Simulation summary

| formula | space group | case | theory | result | experimental value |
|---|---|---|---|---|---|
| ScYCO | R-3m | - | DFT (PBEsol) | B0 142 GPa | - |
| Cu4Ag3Pt | Pmm2 | +1% isotropic strain within the (100) plane | r2SCAN meta-GGA | V/N 14.3 Å^3/atom | - |
| Na2H2Te | C2/c | - | r2SCAN meta-GGA | G_Hill 9.43 GPa; E_VRH 24.51 GPa; VRH Poisson's ratio 0.300; aggregate compressional wave velocity VP 3.365 km/s; transverse sound velocity vt of the polycrystalline aggregate 1.799 km/s | - |
| Al2Cu6CoAg3 | Cm | - | HSE06 hybrid DFT | magnetic moment per atom 0.17 μB/atom | - |
| CSe2 | P42/mnm | at 2 GPa | r2SCAN+rVV10 | length of lattice vector a 5.123 Å; unit-cell parameter c 5.717 Å; D_calc 3.762 g/cm3; average nearest-neighbor distance ⟨dNN⟩ 1.687 Å; average distance from the Se site to its first coordination shell 1.687 Å | - |
| Ni6TiSi | P4/mmm | - | rMS-RPBEl | E_f -0.48 eV per atom | - |
| TiHf2S4Se2 | P3m1 | - | PET-MAD-S 1.6+D3(BJ) (machine-learned potential) | V/N 22.1 Å^3/atom | - |
| Hf5Sb4 | P63/mcm | - | DFT (PBEsol) | single-crystal elastic constant C33 226.6 GPa; single-crystal elastic constant C44 51.56 GPa; VRH Poisson's ratio 0.307; aggregate compressional wave velocity VP 4.004 km/s; transverse sound velocity vt of the polycrystalline aggregate 2.113 km/s; Debye temperature from elastic constants 254.6 K | - |
| ZrBaO3 | I4/mcm | +4.5% shear, axes [100] and [001] | GW (G₀W₀@r2SCAN) | theoretical energy band gap 4.80 eV | unstrained ZrBaO3 (cubic perovskite, Pm-3m): band gap 5.3 eV |
| C5H4I2OS2 | C2/c | - | rVV10 | CBM effective mass 1.00 m_0 | - |
| Ni3B2 | Imma | - | SG4 | theoretical energy band gap 0.00 eV | - |
| AlIn4P3SbAs | Cc | P1 configuration, 100% heteroatomic pairs | DFT (PBEsol) | mh* (harmonic average over directions) 0.087 m_0; energy relative to the ordered Cm structure 0.260 meV atom⁻¹ | - |